Calculated properties

Compound  Symmetry  Case  Method  Remark  Result
zinc-blende AsGa  -  iridium interstitial (Ir_i), charge +2, spin 1/2, about Cs symmetry, nucleus: As with 1 Ir at 2.44 Å and 3 Ga at 2.48 Å, 2.44 Å from the atom with the most spin  r2SCAN on HSE06 geometries  the isotropic part lacks core polarization; in a test radical the isotropic part was over 25% off the all-electron value  ⁷⁵As isotropic hyperfine coupling constant a_iso 129 MHz; ⁷⁵As anisotropic hyperfine constant b (A∥ = a + 2b) 40.9 MHz
Al(CH3O)(CH3)2* → Al(CH3)2* + CH3O* on D0₂₃ ZrAl3(110) (Al-terminated)  -  -  harmonic transition-state theory on RPBE//rev-vdW-DF2  -  200 °C forward rate constant, log10(k/s⁻¹) 6.4; 300 °C forward rate constant, log10(k/s⁻¹) 7.5; 400 °C forward rate constant, log10(k/s⁻¹) 8.2; log10 kb (s⁻¹ per site, unit coverages) at 300 °C 7.8; log10 of the reactive uptake coefficient per gas-surface collision at T = 300 °C -3.4
amorphous In-Ga-Zn-O (In:Ga:Zn = 10:1:1)  -  nearest metal to an H on metal at an O vacancy holding one H (charge +1)  LAK ΔSCF on r2SCAN geometries  not checked against measurements; a learned potential made the glass; some sites aren't minima in HSE06  1-standard-deviation spread of the Ga 2p XPS chemical shift over the 6 sites at which that atom is gallium 0.29 eV
TMS-functionalized α-cristobalite SiO2(101) with 2.4 O-TMS and 2.4 OH per nm²  -  O atom (in Cl2OS; bonded to S, and to Si of the surface) of reacted SOCl2 (turned into CH3Cl2OS (with CH3 from the slab, on Si)), coverage 0.61 per nm²  PBEsol ΔSCF on r2SCAN+rVV10 geometries  its lab check passed, but had no case like this; one of several forms of this termination; other products may be lower  O 1s core-level binding energy (CLBE, from the surface's pre-adsorption vacuum level, aligned to one measured peak) 536.61 eV; O 1s binding energy shift relative to the substrate peak -0.62 eV
free-standing (010) slab of polar orthorhombic (Pca21) ZrO2 with 6 cation layers  -  polar axis c, 2×1 cell, bare, doped with 2 La for Zr and 1 O vacancy per 54 Å² cell, dopants in the outermost cation layer  r2SCAN on r2SCAN+rVV10 geometries  not checked against measurements; includes a lasting rearrangement of the host  solution energy (hexagonal La2O3 consumed, monoclinic ZrO2 formed) -0.567 eV per La; doping-induced shift of the dopant-side vacuum level relative to the far-side vacuum level -2.06 eV
the reaction C2H6* → 2 CH3* on Rh(100)  -  -  rev-vdW-DF2  not checked against measurements  reaction energy at infinite separation of the adsorbed species 0.10 eV
Ru  P63/mmc  ordered alloy with Ge on 1 of 16 Ru sites, neutral Ru15Ge cell of symmetry P-6m2, in tension along [0001], other stresses relaxed  r²SCAN  run without spin, though a magnetic state lies lower at the highest stress  dilatation at 1% applied strain in tension 0.5 %; dilatation at 2.5% applied strain in tension 1.3 %; dilatation at 5% applied strain in tension 2.7 %; dilatation at 7.5% applied strain in tension 4.2 %; dilatation at 8.8% applied strain in tension 4.9 %; dilatation at 10% applied strain in tension 5.7 %
a-InGaO (In:Ga = 1:5)  -  hydroxyl's H at interstitial H (charge -1; with two electrons trapped on metals)  r²SCAN  such values missed their lab check, which had only other elements; a learned potential made the glass; some sites may ionize in a larger cell; some sites aren't minima in HSE06; most sites include a lasting rearrangement of the glass; most sites are probably less stable than at charge +1  ²H nuclear quadrupole coupling constant C_Q (mean absolute value, 33 sites) 0.248 MHz; smallest absolute ²H quadrupole coupling constant C_Q among 33 sites 0.153 MHz; largest ²H NMR quadrupolar coupling magnitude C_Q in a set of 33 sites 0.309 MHz; site-to-site variation in the absolute ²H quadrupole coupling constant C_Q (1σ, 33 sites) 0.040 MHz; mean abs(C_Q) of ²H over 11 sites where the attached O is coordinated by 2 Ga 0.239 MHz; mean abs(C_Q) of ²H over 4 sites where the attached O is coordinated by 3 Ga 0.268 MHz
GaN (0001) bearing three Cl atoms for each four Ga atoms of the top layer  -  one impact of a neutral 15 eV Ar atom, incident along the normal, on a line that passes 1.42 Å from Cl 1.8 Å above the top and 0.16 Å from Ga 0.1 Å below the top, slab at 0 K, at the moment of the greatest force on the projectile  PBEsol on r2SCAN geometries  not checked against measurements; one trajectory, not a mean  E_pot relative to the resting slab plus the isolated projectile 4.40 eV
reaction AlH(CH3)2* → Al(CH3)2* + H* on Al-terminated RuAl(100) precovered with 3.1 (Cp) per nm²  -  1.61 nm² cell  rev-vdW-DF2  -  length of the breaking Al-H bond in the transition state 3.37 Å; ν_imag of the transition state (magnitude, slab frozen) 218 cm-1; net QTAIM charge on the adsorbate in the transition state -0.37 e; zero-point energy correction to the forward activation energy -0.05 eV
hafnon (HfO4Si)  -  defect pair of yttrium replacing hafnium and a hydrogen interstitial (Y_Hf–H_i), charge +1, spin 1/2, about C1 symmetry, nucleus: Y with 8 O at 2.14 to 2.63 Å and 1 H at 2.62 Å, part of the defect, 2.63 Å from the atom with the most spin  DD-PBE0 on HSE06 geometries  the isotropic part lacks core polarization  isotropic HFCC of ⁸⁹Y 3.69 MHz; A_dip(⁸⁹Y) (A∥ = A_iso + 2A_dip) -1.00 MHz
bare (100) face of TiN  -  surface Ti atom (bonded to H and 5 N; 0.1 Å below the adsorbate-free surface's top heavy atom; one of 2 alike) beside intact adsorbed SiH3(NMe2), coverage 0.86 per nm²  r2SCAN+rVV10  -  d_Ti-H 1.99 Å; Ti-N bond length (min) 2.03 Å; length of the longest titanium–nitrogen bond 2.21 Å
[Sr(C6H6O7)(H2O)6] in water  -  dodecahedral, singlet, ligand bound by 2 carboxyl O, protonated at alcohol O and carboxyl O; ligand, in any protonation state: citrate  B3LYP-D4/C-PCM with no outer waters  -  shortest Sr–ligand bond distance among the carboxyl O donors 2.521 Å; length of the longest strontium–carboxyl oxygen bond 2.620 Å; shortest bond distance between strontium and an aqua ligand 2.606 Å; Sr–H2O bond length (max) 2.671 Å
planar-constrained layered hexagonal phase of Al0.75Sc0.25N with 2.08% of the cations replaced by Be and 2.08% of the anions by O  -  stress-free, one quasi-random Al35Sc12BeN47O cell  r2SCAN+rVV10  -  volume per cation 21.13 Å3; c/a ratio 1.256
non-crystalline GeO2  -  reaction Ge-O + HBr → Ge-Br + H-O of one molecule with one Ge-O bond, at one 1.75 Å bond picked as typical, with the attacked Ge bonded to 4 O, and the leaving O to 2 Ge at an angle of 135° to the bond  r2SCAN on r2SCAN+rVV10 geometries  barely checked against measurements; a learned potential made the glass; other bonds change too; probably about 0.2 eV too low, to judge by coupled cluster on molecules; the highest of 2 saddles; the attacked bond doesn't fully break  relative TS energy ΔETS (w.r.t. the gas-phase reactant and guest-free glass) 0.87 eV; activation energy relative to the molecule's lowest-energy state next to the bond 1.07 eV
one V atom on a free-standing octahedral (1T) HfSe2 monolayer missing one Se atom from its upper face  -  -  rev-vdW-DF2 on r2SCAN+rVV10 geometries  the same calculation in r2SCAN+rVV10 missed its lab check; may not be converged  energy at the penetration transition state, referenced to the free atom -2.07 eV; energy relative to an adatom on the pristine sheet at the transition state for passing through 1.52 eV
reaction cyclo[CH(SiCl2)CHCHCHCH]* → cyclo[CH(SiCl)CHCHCHCH]* + Cl* on Si-terminated Mo5Si3(110)  -  -  rev-vdW-DF2  this method missed its lab check; the barrier may be too low, as DFT didn't follow the whole path  forward barrier Ea,fwd, referenced to the adsorbed reactant 0.42 eV
diamond cubic Si  Fd-3m  Au on Si's site next to Te on Si's site, charge +1, spin 1, about C3v symmetry, nucleus: Si with 4 Si at 2.32 to 2.36 Å, 3.69 Å from the atom with the most spin, mean of 3 alike  HSE  the ground state is unsure  ∫(ρ↑ − ρ↓) dV over the atom's Voronoi cell 0.008 electrons; s contribution to the site's PAW-sphere spin magnetisation -0.001 electrons; integrated p spin density inside the atomic PAW sphere -0.001 electrons; d contribution to the site's PAW-sphere spin magnetisation 0.003 electrons
Si dangling bond (backed by two O and one Si) with Sb in place of the Si near the interface of SiO2 on Si0.75Ge0.25(110) strained to Si  -  1.4 Å into the amorphous SiO2 from interface 1  HSE  one site in one model; shallow levels aren't counted  q (E_VBM ≤ EF ≤ E_CBM, Si0.75Ge0.25) 0.00 e
clean monoclinic ZrO2(-111)  -  reaction N2H4 → NHNH2* + H* (dissociative adsorption), 1.33 nm² cell  transition-state theory on r2SCAN+rVV10  this method missed its lab check on barriers; a higher saddle may lie on the way  log10 surface reaction rate constant (s⁻¹, from the adsorbed state, 100 °C) 1.3; log10 surface reaction rate constant (s⁻¹, from the adsorbed state, 200 °C) 3.8; log10 surface reaction rate constant (s⁻¹, from the adsorbed state, 300 °C) 5.4; log10 surface reaction rate constant (s⁻¹, from the adsorbed state, 400 °C) 6.5
bilayer ZnBr2 with CdI2-type layers in parallel AbC BcA registry  -  sites lettered from the bottom, anions in capitals  DFT-LDA  not checked against measurements  interlayer sliding energy measured from the AbC AbC registry 2.97 meV per unit cell; vertical separation between the closest atomic planes of neighboring layers 3.168 Å; rigid-layer shear mode frequency 13.0 cm-1; interlayer breathing mode of rigid layers 28.2 cm-1
amorphous In-Ga-Zn-O (In:Ga:Zn = 4:2:3)  -  In atom (neighbours O at 2.17, 2.17, 2.17, 2.21, 2.22 and 2.35 Å; nearest metal Zn at 2.94 Å; 4.78 Å from the defect) at an O vacancy holding one H (charge 0; as H on metal; the missing O was bonded to 1 In, 1 Ga and 2 Zn; nearest metals Zn at 1.8 Å, Ga at 1.9 Å, Zn at 2.1 Å, In at 2.6 Å and Zn at 3.3 Å)  r²SCAN  a learned potential made the glass; it may ionize in a larger cell; this form is never the stable one in HSE06  atomic s spin population ρs in the PAW sphere 0.008 electrons; p component of the local spin magnetization in the PAW sphere 0.001 electrons; net spin of d character in the atom's projector augmented-wave sphere 0.000 electrons
thermal ALD of Ir on Ir(211) using Ir(hfac)(CO)2 followed by HCOOH  -  doses: 10 Pa for 2 s then 100 Pa for 10 s, with 5 s purges, hfac: hexafluoroacetylacetonate  a mean-field microkinetic model on rev-vdW-DF2 (worse than guessing on published processes)  this model missed its lab check; every site acts as a step edge in the model; the precursor already loosens a ligand as it lands; the model has no sink for the precursor's carbon, so any that stays limits growth; self-limited growth, with solid C favoured  net growth per cycle (GPC) of Ir at 200 °C 0.36 atoms/nm²; net growth per cycle (GPC) of Ir at 300 °C 4.3 atoms/nm²
amorphous Ga-Zn oxide (Ga:Zn = 5:1)  -  Zn atom (bonded to 5 O; 3.86 Å from the defect) at an O vacancy (charge +2; the missing O was bonded to 3 Ga; nearest metals Ga at 2.0 Å, Ga at 2.2 Å, Ga at 2.2 Å, Ga at 3.1 Å and Ga at 3.6 Å)  HSE06 on r2SCAN geometries  such values missed their lab check; a learned potential made the glass  electric quadrupole interaction constant C_Q(⁶⁷Zn) -11.8 MHz